HSE06 run on LaAgCdP2 [P3m1] finished: lattice constant a = 4.307 Å, unit-cell parameter c = 6.993 Å, calculated density = 6.224 g/cm3, average distance from each atom to its closest neighbor = 2.703 Å, average distance from La to its 6 nearest neighbors = 3.001 Å
HSE06 run on CsHTe [P21/m] finished: lattice constant a = 5.257 Å, lattice constant b = 6.026 Å, unit-cell parameter c = 7.997 Å, calculated density = 3.505 g/cm3, average distance from each atom to its closest neighbor = 2.269 Å, β angle of the conventional unit cell = 102.1 °
HSE06 run on SrCaTi2O6 [P4/mmm], 1 + 1 superlattice (remark: doubtful: two programs disagree under PBEsol) finished: extinction coefficient at 193 nm = 1.495
PET-OMat-S (machine-learned potential) run on monoclinic BaSrNi2Zn2Si2Ge2 [P2], m/n superlattice, m = 2, n = 2 finished: Voigt–Reuss–Hill shear modulus = 38.10 GPa, Hill Young's modulus EH = 96.59 GPa, isotropic Poisson ratio (VRH) = 0.268, polycrystalline longitudinal elastic wave velocity vl = 4.532 km/s, aggregate shear-wave velocity VS = 2.552 km/s, Debye characteristic temperature from elastic data = 316.0 K